{"compound": "CaAs2", "space_group": "P21/m, monoclinic", "method": "HSE", "remark": "doubtful: it includes the strain energy of another functional's geometry", "energy of formation [eV/atom]": -0.81}
{"compound": "TiOsGa2", "space_group": "F-43m, cubic", "method": "BEEF-vdW", "energy of formation [eV/atom]": -0.18}